DFT results

Formula & Space group & Case & Functional & Remark & Valence band maximum below the vacuum level [eV] \\
\hline
In6Ga2TeSe7 & - & sheet & r2SCAN meta-GGA & doubtful & 6.0 \\
YbAl2Si2 & P-3m1 & (11-20) surface, 8.3 Å film & HSE06 hybrid DFT & - & 3.9 \\
trigonal MgMn2O8 & P-3m1, no. 164 & free-standing 2D crystal, 2-layer stack & r2SCAN+D3(BJ) & - & 8.8 \\
monoclinic Cs2SnZn2Te4(010) slab & C2/m, no. 12 & 9.0 Å thick film & HSE06 hybrid DFT & - & 4.3 \\
orthorhombic LiCNS(010) slab & Pnma, no. 62 & 5.4 Å thick film & N12-SX & doubtful: the cells may differ in a second way, such as a distortion that only some of them made, so their differences needn't come from the stated change & 7.2 \\
orthorhombic Al2BP3(100) slab & Imm2, no. 44 & 9.0 Å thick film & r2SCAN+D3(BJ) & - & 5.7 \\
monoclinic PtS2Cl2 & C2/m, no. 12 & free-standing 2D crystal, 3-layer stack & DFT-LDA & - & 6.9 \\
tetragonal Fr4HfTe4(110) slab & I-42m, no. 121 & 16.4 Å thick film & MS0 & - & 4.0 \\
trigonal Cs2NaFeH6(11-20) slab & P-3m1, no. 164 & 12.3 Å thick film & HSE06 hybrid DFT & - & 3.6 \\
trigonal CdCo2F6(10-10) slab & P-31m, no. 162 & 13.4 Å thick film & DFT (PBEsol) & - & 5.1 \\
InGa2AlS6 & C2/c & (001) surface, 12.4 Å film & HSE06 hybrid DFT & - & 7.1 \\
Ba4N2HBr & R-3m & (11-20) surface, 8.0 Å film & DFT-LDA & - & 1.8 \\
tetragonal ordered Mg0.2Zn0.8Se(100) slab & I-4, no. 82 & 4.5 Å thick film & HSE06 hybrid DFT & - & 6.5 \\
monoclinic Cs2BaI4(010) slab & C2/m, no. 12 & 12.7 Å thick film & HISS & - & 6.3 \\
triclinic KBr3(010) slab & P-1, no. 2 & 12.3 Å thick film & HSE06 hybrid DFT & - & 6.5 \\
trigonal Ba2SnTe3(11-20) slab & P-3m1, no. 164 & 11.9 Å thick film & HISS+SOC & - & 4.1 \\